First-principles data

gas-phase DEA reaction RuOF4 + e⁻ → RuF4⁻ + O
functional: B2GP-PLYP-D3(BJ)//ωB97X-D3(BJ)
remark: not checked against measurements
thermochemical threshold at 0 K: -0.49 eV

hydroxylated monoclinic HfO2(-111), with 2.3 terminal OH and 2.3 bridging OH per nm², reaction O-H* + SiCl4 → O-SiCl3* + HCl (first ligand exchange), 1.31 nm² cell
functional: rev-vdW-DF2//r2SCAN+rVV10
remark: r2SCAN+rVV10 missed its lab check on barriers; a higher saddle may lie on the way; no saddle was found
ΔE‡ (from the start of the path): 1.28 eV